DFT results

At the LDA (VWN) level, Pd2Ni4ZnCd5 in I4/mmm (at 6 GPa) shows a density of states within about 0.4 eV of the Fermi energy of 0.406 states/eV per atom.
According to DFT-HSE06, Tl2PbI4 in C2/m has an enthalpy of formation of -0.8 eV atom⁻¹.
At the DFT (LDA) level, TiRu2RhAl2 in Cmmm shows a density of states within about 0.2 eV of the Fermi energy of 0.421 states/eV per atom.
According to DFT-r2SCAN, ScRuGa5 in P4/mmm has a minimum optical phonon frequency ω_min at the Γ point (imaginary modes negative) of 90.97 cm^-1.
At the DFT-PBEsol level, CsAcTeSe in R3m shows an electron effective mass of 0.55 m₀.
At the DFT-PBEsol level, Sr4P2BrI in R-3m shows an elastic stiffness c13 of 19.55 GPa, an elastic stiffness c33 of 47.09 GPa, an elastic stiffness c44 of 19.50 GPa, a Hill-averaged Poisson ratio of 0.244, a longitudinal wave velocity of the polycrystalline aggregate of 3.831 km s⁻¹ and a v_t (polycrystal) of 2.228 km s⁻¹.
At the r²SCAN-L level, LaCaSi4 in P-3m1 (lattice fixed to that of SrCaSi4) shows a density of states within about 0.2 eV of the Fermi energy of 0.353 states/eV per atom.
At the DFT-r2SCAN level, PbGeSi in C2/m shows a D_calc of 6.302 g/cm³, an avg. NN distance r_NN of 2.502 Å, an a-axis lattice constant of 14.01 Å, a lattice constant b of 4.198 Å, a length of lattice vector c of 6.091 Å and a conventional-cell β of 115.0 deg.
According to DFT-PBEsol, La2Rh4ZnGe3 in P-4m2 has an average volume per atom of 18 A^3/atom.
According to r²SCANh+SOC, ordered ZnYCuAs1.5P0.5 in Cm ((001) plane strained biaxially by -2%) has a calculated direct band gap of 0.267 eV, a ΔE vs. the undeformed cell of 6.951 meV per atom and a half-trace of the in-plane stress tensor (compression negative) of -3.026 GPa.
According to DFT-r2SCAN, Mg5ZnTe2SSe3 in P1 has a static dielectric constant κ of 8.
According to DFT-PBEsol, LaIn2Ge2 in P-3m1 has a c-axis resistivity scaling figure of merit (ρ_0λ) of 73.85 10⁻¹⁶ Ω m².
At the r²SCAN+SOC level, Zr3BN in R-3 shows a density of states within about 0.2 eV of the Fermi energy of 0.667 states/eV per atom.
According to TM, ordered Sn0.5Si0.5HfO4 in Immm has a harmonic mean of the directional hole effective masses of 1.587 m₀.
At the DFT-PBEsol level, SnTe in P4_2/mmc shows a density of states within about 0.2 eV of the Fermi energy of 0.616 states/eV per atom, a directionally averaged bare plasma frequency of 5.080 eV, an intraband plasma energy for polarisation parallel to the basal plane of 4.117 eV, a Drude ħω_p (c-axis component) of 6.596 eV, a ρ × λ (directional average) of 15.06 10⁻¹⁶ Ω m² and a ρλ perpendicular to the c-axis of 21.67 10⁻¹⁶ Ω m².
At the SCAN+rVV10 level, LiNbSe3 in R3c shows an enthalpy of formation of -0.9 eV atom⁻¹.